Calculated properties

rhombohedral LaAlO3 (R-3c), Fe substituting for Al, total magnetization (μB): 5 for q = 0, 4 for q = -1 by DFT (r2SCAN) (remark: such barriers missed their lab check, and real ones can be far lower) → non-radiative electron-capture barrier by Marcus theory, starting from charge state 0 0.03 eV, classical barrier to hole trapping by the defect in charge state -1, from configuration-coordinate curves 1.44 eV, ΔE_b for h⁺ capture (Marcus), initial charge state -1 1.46 eV
bare Cu(111), surface Cu atom (bonded to 9 Cu, and to N of the adsorbate; 0.2 Å above the adsorbate-free surface's top heavy atom) beside intact adsorbed Ge(NMe2)4, coverage 1.14 per nm² by r2SCAN+rVV10 → min. Cu-Cu bond distance 2.53 Å, maximum Cu–Cu bond length 2.66 Å, distance from surface Cu to the bonded N atom of the adsorbate 2.29 Å
MgZn3Se4 (P-43m), Bi substituting for Zn, chemically ordered alloy by hybrid DFT (HSE06) (remark: a charge may not be stable; a lower state may be missing; a further charge may be stable) → maximum stable charge state, q_max 2 e
polar orthorhombic (Pca21) ZrO2, (101) film at +1% biaxial strain, uniform polarization reversal with oxygen crossing the cation planes, through Pbcm by r2SCAN+rVV10 → mean anion displacement relative to the cations 0.715 Å, path-averaged effective charge of an anion -2.03 e
HfZrO4 (Pc), Ga substituting for Hf neighboring F substituting for O, polar orthorhombic phase, Hf and Zr in alternate (001) planes, charge -1, spin 1/2, on the O site with 2 Hf and 1 Zr at a mean 2.11 Å, about C1 symmetry, nucleus: Hf with 7 O at 2.04 to 2.26 Å, 3.5 Å from the atom with the most spin by hybrid DFT (HSE06) (remark: this charge is never the stable one; the isotropic part lacks core polarization) → ¹⁷⁷Hf Fermi contact hyperfine interaction 5.95 MHz, axial part (A∥ − A_iso)/2 of the ¹⁷⁷Hf hyperfine tensor 0.57 MHz
the reaction Si2H6* → 2 SiH3* on Ru/Si-terminated CsCl-type RuSi(110) precovered with 6.2 CO per nm², 0.97 nm² cell by RPBE//rev-vdW-DF2 → E_TS − E(separately adsorbed products) 2.18 eV, transition-state level on the energy profile, with the gas-phase reactant as zero 1.60 eV, ΔE_TS relative to the clean surface (gas-phase reference for both) 2.44 eV
second transition state in the aqueous cleavage of the Si-O bond of SiF-O at a bridgehead of the cage Si(OSiH2O)3SiH (a cluster model of SiO2) by HF, 3 further explicit waters, etchant at 1 mol/L, associative path; at this point: H transfer by B3LYP-D4/C-PCM → r(Si–O_leaving) 1.904 Å, magnitude of the imaginary frequency ν‡ 376 cm-1
GaAs (F-43m), F_i at the As-terminated core of the 90° Shockley partial, Burgers vector 1/6⟨112⟩, line along ⟨110⟩, glide plane (111), core structure: glide set, with the double-period reconstruction, one defect per 16.0 Å of line by dielectric-dependent r2SCAN hybrid on r2SCAN geometries (remark: the same calculation in r2SCAN missed its lab check in Si; includes the potential of a charged line, which depends on the cell) → defect–dislocation interaction energy at defect charge q = -1, with attraction counted as positive 1.00 eV
regular N atom (as a self-trapping site) near the interface of SiO2 on Si3N4, 6.2 Å into the amorphous Si3N4 from interface 2, at a site bonded to 3 Si, Fermi level at the VBM of amorphous Si3N4 by HISS (remark: one site in one model; the carrier is trapped on other atoms nearby; not checked against measurements) → formation energy from the neutral site as built, charge +1 -0.32 eV
P63mc ZnO containing 1.2×10²¹ cm⁻³ of Nb_Zn substitutional defects (2.78% of Zn sites), periodic array of neutral dopants, undoped r2SCAN lattice, site symmetry m, no SOC by HSE06 on r2SCAN geometries (remark: not checked against measurements; another form is close in energy, and other methods may prefer it; unreliable, as the coarse k-mesh may polarize the carriers falsely) → difference in valence band edge energy between spin channels (minority minus majority) 0.018 eV, minority-minus-majority spin splitting of the conduction band minimum (CBM) 0.130 eV
bare m-WO3(001) surface, etch step CCl4(g) → CCl3 (near the surface, with no covalent bond to it) + Cl (on 1 W), where the CCl3 is held as a cation (CCl4 breaking its C-Cl bond), in-plane supercell area: 1.08 nm2 by RPBE//r2SCAN+rVV10 (remark: not checked against measurements; the saddle may be that of another motion) → E_a from the adsorbed state 1.23 eV, relative energy of the transition state, with the separated reactants as zero 1.77 eV, reverse activation energy 0.14 eV, max_(i<j) (E_j − E_i) along the reaction path 1.77 eV
InN (10-10) surface, otherwise clean, reaction Mg(C5H5)2(g) + NH2* → NH(MgC5H5)* + C5H6(g) (exchange with a surface group; the two bonds swap partners) at a surface In atom, N-H at a neighbouring site, 1.61 nm² periodic surface cell by rev-vdW-DF2//r2SCAN+rVV10 (remark: not checked against measurements; a higher saddle may lie on the way; a lower path may exist; the saddle covers only a later part of the step; the saddle covers only part of the step; the surface rearranged as it relaxed) → E_a,rev (from adsorbed products) 1.21 eV
reaction Ti(CH3)2Cp2* → Ti(CH2)(CH3)Cp2* + H* on Si-terminated C54-TiSi2(111) precovered with 13.2 H per nm², periodic surface cell of 1.82 square nanometres by harmonic transition-state theory on RPBE//rev-vdW-DF2 (remark: the layer has a lower arrangement that the search missed; the barrier may be too high, as the path starts above the reactants' lowest state; the surface itself rearranges; counts from the reactant's rearranged layer; the top may be too high, as its layer is in a higher form than the reactant's; the search may have missed a lower arrangement of the layer; may include a further rebuilding of the surface; only an estimate, as no saddle converged; may be too fast, as any rise to the separated fragments isn't counted) → log10 of the reactive sticking coefficient at 300 °C, neglecting site blocking by the layer -27.2
Pd2Al3 (P-3m1), free-standing 0.63 nm thick (11-20) film, 3 atomic layers by RPBE on rescaled r2SCAN geometries (remark: this method missed its lab check on elements' work functions) → WF 4.47 eV
near-interface Si dangling-bond defect in SiO2/Si(001) (three Si neighbors) after substitution of N for the undercoordinated atom, depth in Si = 0.8 Å, relative to interface 2 by DFT (r2SCAN) (remark: one site in one model; one charge is only metastable; the same calculation in HSE06 missed its lab check) → (0/-1) charge transition level above the Si VBM 0.86 eV, (-1/-2) charge transition level above the Si VBM 1.23 eV
the gas-phase ligand exchange WH2Cl3 + BH3 → WH3Cl2 + BH2Cl by collision-limit rate theory on ωB97M-V//ωB97X-D3(BJ) (remark: not checked against measurements; no saddle was found, and the real rate may be far lower; a structure keeps a stray imaginary mode; strong spin-orbit coupling is left out) → log10 k_∞ at 100 °C (upper limit, k_∞ in cm³ molecule⁻¹ s⁻¹) -9.7, log10 k_∞ at 200 °C (upper limit, k_∞ in cm³ molecule⁻¹ s⁻¹) -9.6, log10 k_∞ at 300 °C (upper limit, k_∞ in cm³ molecule⁻¹ s⁻¹) -9.5, log10 k_∞ at 400 °C (upper limit, k_∞ in cm³ molecule⁻¹ s⁻¹) -9.4
β-Si3N4(10-10) with 4.5 NH2 and 4.5 NH per nm², band of the symmetric N-H stretch of hydrogen-bonded NH2 bonded to Si (one mode per cell) at the reacting site after the step N-H* + HfCl4 → N-HfCl3* + HCl, 1.3 nm² cell by r2SCAN+rVV10 (remark: the product may have lower forms) → average interatomic distance in the bonds that stretch 1.015 Å, interatomic force constant along the bond axis, from the Cartesian Hessian 40.2 eV/Å², H-bond contact distance between H and N 2.19 Å
H-occupied O vacancy in amorphous Ga-Sn oxide with Ga:Sn = 1:1 by hybrid DFT (HSE06) (remark: a learned potential made the glass; not checked against measurements) → σ(E_m,min) over sites, metal-bound H → OH, q = +1 0.20 eV
wurtzite AlN, Al monovacancy neighboring Sc substituting for Al, total magnetization (μB): 2 for q = -1, 1 for q = -2 by DFT (r2SCAN) (remark: this method missed its lab check) → charge-state transition level (-/2-) referenced to the VBM 1.91 eV, charge-state transition level (-/2-) under the CBM 2.99 eV
Si3H8 on NiSi2(111) with Si termination and an Ni precoverage of 15.6 per nm², periodic surface cell of 1.15 square nanometres by RPBE//rev-vdW-DF2 (remark: the same calculation in rev-vdW-DF2 missed its lab check on clean surfaces; an adsorbate has partly split; it may split as it lands; it binds differently on the clean surface) → change in adsorbate binding energy from the clean surface (positive = weakened, negative = strengthened) -2.08 eV
fluorine-terminated silicon (110) with one Si-F bond per top-layer atom, etch step (*Si)(*SiF)2SiF + Cl2(g) → (*Si)(*SiF)SiClF + *SiClF (Cl2 breaking the Si-Si chain bond), lateral cell size: 1.25 nm² by rev-vdW-DF2//r2SCAN+rVV10 (remark: not checked against measurements; other bonds change too) → reaction energy ΔE at the best site identified (product minus isolated reactants) -1.88 eV
isolated slab with 6 metal-atom layers built from bulk P21/c ZrO2 in the (-111) orientation, with 2 H2O taken up on each face, doped with 1 Ge for Zr per 44 Å² cell, dopants in the second cation layer by r2SCAN+rVV10 (remark: not checked against measurements) → mean change on doping in the bond vectors of cation layer 1, counted from the face near the dopants 0.13 Å, mean change on doping in the bond vectors of cation layer 2, counted from the face near the dopants 0.24 Å, mean change on doping in the bond vectors of cation layer 3, counted from the face near the dopants 0.10 Å, mean change on doping in the bond vectors of cation layer 4, counted from the face near the dopants 0.03 Å, mean change on doping in the bond vectors of cation layer 5, counted from the face near the dopants 0.02 Å, mean change on doping in the bond vectors of cation layer 6, counted from the face near the dopants 0.01 Å
Ruddlesden-Popper Ca4Ti3O10, (001) film at 0% biaxial strain, space group P21/c by DFT (PBEsol) (remark: not checked against measurements; the Ruddlesden-Popper cell can't hold tilts that may lower it) → deformation energy vs. the unstressed lattice 6.9 meV per formula unit, mean in-plane stress σ_∥ (tension positive) 0.0 GPa
Co/Si-terminated CoSi2(110) with adsorbed CoH(PF3)4 by detailed balance with unit sticking on rev-vdW-DF2 (remark: this method missed its lab check on binding energies) → desorption rate constant at 200 °C, log10(k/s⁻¹) 12.5, desorption rate constant at 300 °C, log10(k/s⁻¹) 13.3, desorption rate constant at 400 °C, log10(k/s⁻¹) 13.8
amorphous InGaO_x (In/Ga = 1/5), O atom (bonded to 1 In and 2 Ga; 3.76 Å from the defect) at interstitial H (charge +1; as a hydroxyl; nearest metals Ga at 2.4 Å, Ga at 2.5 Å, In at 2.5 Å, Ga at 2.7 Å and Ga at 3.3 Å) by LAK on r2SCAN geometries (remark: such values missed their lab check; a learned potential made the glass) → C_Q (e²qQ/h) of ¹⁷O 5.09 MHz
zinc-blende CdTe (F-43m), Y on Cd's site, in its lowest form at each charge by hybrid DFT (HSE06) (remark: not checked against measurements) → elastic dipole P at charge +1, Fermi level at the valence band maximum, with P_ij = P δ_ij (positive for expansion of the host) 4.8 eV
beta-Ga2O3 (C2/m), Rh substituting for Ga, charge +1, spin 1/2, on the Ga site with 6 O at a mean 2.00 Å, about Cs symmetry, nucleus: Ga with 4 O at 1.82 to 1.88 Å, 3.36 Å from the atom with the most spin, mean of 2 alike by hybrid DFT (HSE06) → Voronoi spin population of the atom -0.001 electrons, local s-channel spin population (PAW-sphere projection) -0.001 electrons, site-projected net spin of p character (PAW sphere) -0.002 electrons, d-projected spin magnetization within the atom's PAW sphere 0.001 electrons
H diffusion along the coincidence interface of Mo(110) with Si-terminated 3C-SiC(111), lattices matched 6:5 by surface cells, in-plane rotation 19.5°, SiC lattice strained to fit by 2.3% and 0.2% by DFT (r2SCAN) (remark: this method missed its lab check; an idealized interface) → interstitial H migration energy along [-111] 0.49 eV, interstitial H migration energy along [1-12] 0.49 eV
HfSi2 (Cmcm), isolated 1.82 nm thick (001) slab, 10-layer slab at 300 K, current in the [1-10] direction by PBEsol + non-self-consistent spin-orbit coupling on rescaled r2SCAN geometries (remark: not checked against measurements) → Sharvin conductance per unit width with E_F shifted by -0.2 eV 5.80 G₀/nm, Sharvin conductance per unit width with E_F shifted by -0.1 eV 5.37 G₀/nm, Sharvin conductance per unit width with E_F shifted by +0.1 eV 2.67 G₀/nm, Sharvin conductance per unit width with E_F shifted by +0.2 eV 1.70 G₀/nm
bulkward diffusion of O at tetragonal-phase MoSi2(110) (Mo/Si termination), 5.6 O/nm² (3/cell), weakest-bound adatom, surface → subsurface (≤ 2.15 Å deep), most stable site of each, rest on the surface by RPBE on rescaled rev-vdW-DF2 geometries (remark: not checked against measurements; the saddle leads to a state with another adatom moved) → overall classical barrier height (ZPE excluded) 2.09 eV
HfC (Fm-3m), Cd dissolved, element-rich limits at μ_i = μ_i(pure element) or where a vacancy formation energy reaches zero, other compounds neglected by optB86b-vdW on r2SCAN geometries (remark: not checked against measurements) → equilibrium interstitial diffusion activation energy Q in the Hf-rich limit, measured from its lowest-energy site 7.66 eV, equilibrium interstitial diffusion activation energy Q in the C-rich limit, measured from its lowest-energy site 6.99 eV
ferroelectric LiNbO3, Ca substituting for Nb by DD-RSH-CAM → charge-state transition level (+/3-) referenced to the VBM 2.50 eV, charge-state transition level (+/3-) under the CBM 3.69 eV